With r2SCAN, we obtain for an In atom (bonded to 5 O and 1 H; to 6 O without the defect; 1.97 Å from the defect) at an O vacancy holding one H (charge -1; as H on metal; the missing O was bonded to 4 In; nearest metals In at 2.0 Å, In at 2.2 Å, In at 2.3 Å, In at 2.4 Å and Zn at 3.3 Å) in non-crystalline In-Zn oxide of metal composition In:Zn = 5:1 (remark: not checked against measurements; a learned potential made the glass; it may ionize in a larger cell; metals trap two of the electrons, and in HSE06 such forms are almost never as stable as charge +1; without the cell's charged background, about 0.2 eV higher per unit of positive charge; with the core hole its sign may differ) an initial-state In 1s binding-energy shift (relative to its element's mean in the defect-free film) of -0.06 eV and an initial-state In 1s binding-energy shift (relative to the same atom without the defect) of 0.08 eV.

Calculations on an additional C atom in a-Ti₃₅Si₂₂N₄₃ (in one cell, at the highest saddle of the easiest endless path, with nearby atoms Si 1.77, Ti 1.94, Ti 1.98 Å away) with r2SCAN (remark: a learned potential made the glass) yield a Bader charge of C of -1.86 e, a rough partial volume of C of 13.1 Å³, a change in the cell's magnetic moment on adding C of -2.04 μB and a largest displacement of a host atom (one of Si) of 0.88 Å.

Calculations on Zr_Cu at the (211) twin boundary in θ-CuAl₂ (one impurity atom per 0.74 nm²) with PBEsol (remark: not checked against measurements; a lower, rearranged form isn't counted; may depend strongly on the coverage) yield a Rice-Wang change in the work of separation per solute atom (negative if embrittling) (solute left where the cleavage finds it) of 0.17 eV.

With LAK with a full core hole on r²SCAN geometries, we obtain for an O atom (of a hydroxyl; neighbours Ga at 1.87 Å (which has 4 O), Ga at 1.98 Å (5 O); H at 0.983 Å; 0.98 Å from the defect) at interstitial H (charge +1; as a hydroxyl; nearest metals Ga at 2.4 Å, Ga at 2.5 Å, Ga at 2.8 Å, Ga at 3.0 Å and Ga at 3.1 Å) in amorphous Ga2O3 (remark: such values missed their lab check; a learned potential made the glass; includes a lasting rearrangement of the glass) a shift of the onset of the O K-edge absorption (relative to the same atom without the defect) of 0.93 eV and a shift of the centroid of the O K-edge absorption (relative to the same atom without the defect) of 1.26 eV.